DFT results

transition-state theory on optB88-vdW//r²SCAN+rVV10 (no better than guessing on published processes) run on bare TiN(100) vs. amorphous SiO2 (4.1 OH nm⁻²), initial uptake of dicarbonyl(methylcyclopentadienyl)(nitrosyl)molybdenum after the inhibitor butanethiol (100 Pa; a layer with a one-molecule gap in each cell wherever it stays), precursor gas at 10 Pa (remark: r2SCAN+rVV10 missed its lab check on sticking probabilities; first steps on ideal surfaces, not a film's selectivity; one patch of a glass that a learned potential made; the limits are for a further step that takes 1 s or no time; the slab has a lower form; this approach missed its lab check on selectivity; uptake on TiN(100) is rough) finished: lower limit of log10 of the uptake rate on TiN(100) over that on SiO2 (150 °C) = -22.6, lower limit of log10 of the uptake rate on TiN(100) over that on SiO2 (350 °C) = -11.1, upper limit of log10 of the uptake rate on TiN(100) over that on SiO2 (150 °C) = -11.6, upper limit of log10 of the uptake rate on TiN(100) over that on SiO2 (350 °C) = -8.6